First-principles data

Task: estimate the DFT (r2SCAN) result for a neutral N vacancy (V_{N}) in monoclinic Si9O4N6 in Cm, monoclinic (remark: unsure).
Answer: total magnetic moment difference (cell with one vacancy minus perfect cell) 0.00 μ_B

Task: estimate the DFT (PBEsol) result for rhombohedral Ir3PtPb4O14 in R-3m, rhombohedral.
Answer: formation energy from the elements -1.01 eV per atom

Q: What does an optimally tuned hybrid (PBE-based) give for Be6BCl3F12 in R3m?
A: The calculated band gap indirectness (E_dir − E_g) from the optimally tuned hybrid is 0.00 eV, the tuned fraction of short-range exact exchange is 59.6 % and the WF spread Ω for the orbital used to tune the hybrid is 4.51 Å².

Task: estimate the r2SCAN+rVV10 result for the (130) surface plane of orthorhombic BiSeS in Cmc21, orthorhombic.
Answer: surface energy per unit area 0.46 J m⁻²

Q: What does r2SCAN+rVV10 give for tetragonal NiCa2NaCl3 in P4/mmm, tetragonal?
A: The formation energy from the elements is -1.51 eV per atom.

Task: estimate the DFT (r2SCAN) result for triclinic V2O5·3H2O in P1, triclinic.
Answer: formation energy from the elements -1.63 eV per atom

Q: What does DFT (r2SCAN) give for tetragonal BeNiNb4Ta4Si2 in P4/nbm, tetragonal?
A: The density ρ is 10.74 g/cm^3, the formation energy with respect to competing phases is 17 meV per atom, the crystal binding energy relative to isolated atoms is 6.75 eV per atom and the total density of states (TDOS) at E_F is 0.59 per eV per atom.

Task: estimate the r2SCANh result for triclinic Ag32OsO16N16S7 in P1, triclinic.
Answer: bandgap calculated with spin–orbit coupling (SOC) 1.41 eV, density ρ 6.59 g/cm^3 and formation energy with respect to competing phases 439 meV per atom

Q: What does DFT (r2SCAN) give for orthorhombic Ga4In20PdRh11Te4 in Amm2, orthorhombic?
A: The B_0 is 102 GPa.

Q: What does DFT (r2SCAN) give for Zr5Ni2Pt3In3Sb2 in C2?
A: The shear modulus is 52 GPa and the tensile modulus is 138 GPa.

Task: estimate the DFT (r2SCAN) result for orthorhombic Ti3BO in Cmcm, orthorhombic.
Answer: formation energy from the elements -1.53 eV per atom

Task: estimate the DFT (r2SCAN) result for monoclinic Zr4Y4N7 in P2/m, monoclinic.
Answer: net spin moment 0.00 μB per atom

Task: estimate the r2SCAN+rVV10 result for Li2GeSe3 in P21/c.
Answer: V/N 23.9 A^3/atom

Task: estimate the DFT (r2SCAN) result for CoGa2Al in Cmcm.
Answer: density ρ 6.74 g/cm^3, formation energy with respect to competing phases 87 meV per atom, crystal binding energy relative to isolated atoms 3.68 eV per atom and total density of states (TDOS) at E_F 0.26 per eV per atom

Q: What does DFT (r2SCAN) give for cubic Hf15CuC6N10 in Im-3m, cubic (non-spin-polarized)?
A: The V/N is 11.9 A^3/atom.

Q: What does DFT (r2SCAN) give for He at an interstitial site (He_{i}) in orthorhombic Ti6Hf2N8Te in Cmmm, orthorhombic (remark: in a cell of 34 atoms)?
A: The binding energy of a single interstitial He atom is -0.27 eV and the volume change on inserting one He atom is 0.9 Å^3.

Task: estimate the r2SCAN+rVV10 result for the (001) surface plane of orthorhombic HfCdMgS4 in Imma, orthorhombic.
Answer: surface energy per unit area 0.78 J m⁻²

Task: estimate the r2SCAN0 result for Sr4MgZnPt6F36 in P1.
Answer: calculated bandgap 5.96 eV

Task: estimate the hybrid DFT (HSE06) result for orthorhombic ZnNa2Se2 in Ibam, orthorhombic.
Answer: V/N 24.0 A^3/atom

Q: What does hybrid DFT (HSE06) give for tetragonal ZrCaLiNaF8 in I-4, tetragonal?
A: The V/N is 12.5 A^3/atom.

Task: estimate the r2SCAN+rVV10 result for the (010) surface plane of monoclinic Sn2CuAs3 in Cc, monoclinic.
Answer: surface energy per unit area 0.78 J m⁻²

Task: estimate the DFT (r2SCAN) result for the (310) surface of WO3 in I-42d (remark: perhaps lowered by a distortion).
Answer: surface energy per unit area 0.62 J m⁻²

Task: estimate the DFT (r2SCAN) result for orthorhombic GaCa in Cmcm, orthorhombic.
Answer: net spin moment 0.00 μB per atom

Q: What does hybrid DFT (HSE06) give for Li5BiMgSn5O16 in C2221?
A: The calculated bandgap is 3.23 eV.

Task: estimate the DFT (r2SCAN) result for Ti5N6 in Cmmm.
Answer: density ρ 4.89 g/cm^3, formation energy with respect to competing phases 52 meV per atom, crystal binding energy relative to isolated atoms 6.50 eV per atom and total density of states (TDOS) at E_F 0.23 per eV per atom

Q: What does DFT (r2SCAN) give for tetragonal Bi2Ga6Rh8Ba in P4/nmm, tetragonal?
A: The formation energy from the elements is -0.66 eV per atom.

Task: estimate the DFT (r2SCAN) result for trigonal B14As3P11 in P3m1, trigonal.
Answer: electronic contribution to the dielectric constant from r2SCAN 8.76

Task: estimate the DFT (r2SCAN) result for Cs4NiAs2 in R-3m.
Answer: V/N 44.4 A^3/atom

Task: estimate the r2SCAN, without spin-orbit coupling, over all directions result for 8H-SiC in P63mc.
Answer: effective mass of electrons 0.37 m_0
Measurements on SiC (alpha, wurtzite, P63mc) find an electron mass of 0.6 m_e (300 K).

Task: estimate the DFT (r2SCAN) result for rhombohedral RbScC2O6 in R-3, rhombohedral.
Answer: net spin moment 0.00 μB per atom

Q: What does r2SCAN+U give for rhombohedral V4Mn3Mg3O16 in R32, rhombohedral?
A: The density ρ is 3.89 g/cm^3 and the formation energy with respect to competing phases is 12 meV per atom.

Task: estimate the DFT (r2SCAN) result for rhombohedral MgHfO3 (magnesium hafnate) in R-3, rhombohedral.
Answer: density ρ 7.30 g/cm^3, formation energy with respect to competing phases 60 meV per atom and crystal binding energy relative to isolated atoms 6.76 eV per atom